First-principles data

Within DFT (PBE), Si₂N₂O (0 1 0) in Cmc2₁, orthorhombic (5.5 Å film) is found to have a mean distance to the nearest neighbour of 1.649 Å, a distance between the film's outermost nuclei of 4.261 Å and a shortest distance between two atoms of 1.622 Å.

A 2D sheet of Sb₂Se₂Te in R3m, rhombohedral (3 layers) was studied in PBE+D3(BJ), where its mean distance to the nearest neighbour equals 2.904 Å, its height between the outermost atoms equals 26.14 Å and its mean spacing of the layers equals 9.597 Å.

Hf₂TiN₃ (10-10) in P-3m1, trigonal (10.9 Å film) was studied in DFT (PBE), where its mean distance to the nearest neighbour equals 2.112 Å, its distance between the film's outermost nuclei equals 9.752 Å and its shortest distance between two atoms equals 1.923 Å.

dhcp Pd (10-10) in P6₃/mmc, hexagonal (9.5 Å film) was studied in DFT (PBEsol), where its mean distance to the nearest neighbour equals 2.691 Å, its distance between the film's outermost nuclei equals 8.060 Å and its shortest distance between two atoms equals 2.685 Å.

beta-NaS (11-20) (4.5 Å film) was studied in DFT (PBEsol), where its mean distance to the nearest neighbour equals 2.422 Å, its distance between the film's outermost nuclei equals 2.450 Å and its shortest distance between two atoms equals 2.153 Å.

Within DFT (PBEsol), zinc blende CdTe (1 1 0) in F-43m, cubic (6.9 Å film) is found to have a mean distance to the nearest neighbour of 2.768 Å, a distance between the film's outermost nuclei of 4.965 Å and a shortest distance between two atoms of 2.755 Å.

Within DFT (PBE), CoCu (11-20) in P-6m2, hexagonal (5.0 Å film) is found to have a mean distance to the nearest neighbour of 2.384 Å, a distance between the film's outermost nuclei of 3.699 Å and a shortest distance between two atoms of 2.332 Å.

KScBr₄ (0 1 0) in Cmmm, orthorhombic (21.2 Å film) was studied in DFT (PBE), where its mean distance to the nearest neighbour equals 2.757 Å, its distance between the film's outermost nuclei equals 19.83 Å and its shortest distance between two atoms equals 2.596 Å.

Within DFT (PBEsol), CoMn (1 1 0) in Pm-3m, cubic (7.9 Å film) is found to have a mean distance to the nearest neighbour of 2.365 Å, a distance between the film's outermost nuclei of 6.049 Å and a shortest distance between two atoms of 2.304 Å.

Within DFT (PBEsol), NaLi₂Sc₃N₃Cl₃ (0 1 0) in Cm, monoclinic (5.0 Å film) is found to have a mean distance to the nearest neighbour of 2.069 Å, a distance between the film's outermost nuclei of 6.967 Å and a shortest distance between two atoms of 1.833 Å.

K₄NaCl₅ (0 0 1) in I4/m, tetragonal (12.3 Å film) was studied in DFT (PBEsol), where its mean distance to the nearest neighbour equals 2.949 Å, its distance between the film's outermost nuclei equals 9.255 Å and its shortest distance between two atoms equals 2.842 Å.

Within DFT (PBEsol), Ti₄Al₂CN (10-10) in P-3m1, trigonal (7.8 Å film) is found to have a mean distance to the nearest neighbour of 2.211 Å, a distance between the film's outermost nuclei of 6.896 Å and a shortest distance between two atoms of 2.012 Å.

Within DFT (PBEsol), Co₂NiSi₆ (1 0 0) in I4/mmm, tetragonal (7.5 Å film) (remark: doubtful: the cell's symmetry or starting geometry may have kept it from a lower structure) is found to have a mean distance to the nearest neighbour of 2.292 Å, a distance between the film's outermost nuclei of 5.924 Å and a shortest distance between two atoms of 2.247 Å.

TiVO₄ (1 0 0) in P-42₁m, tetragonal (9.1 Å film) was studied in DFT (PBEsol), where its mean distance to the nearest neighbour equals 1.826 Å, its distance between the film's outermost nuclei equals 8.790 Å and its shortest distance between two atoms equals 1.742 Å.

Within DFT (PBEsol), the (11-20) surface of In5As3Sb2 in R3m (8.9 Å film) is found to have a mean distance to the nearest neighbour of 2.663 Å, a distance between the film's outermost nuclei of 7.685 Å and a shortest distance between two atoms of 2.613 Å.

Within PBE+D3(BJ), a 2D sheet of 1T-SnSSe (3 layers) is found to have a mean distance to the nearest neighbour of 2.639 Å, a height between the outermost atoms of 14.92 Å and a mean spacing of the layers of 5.924 Å.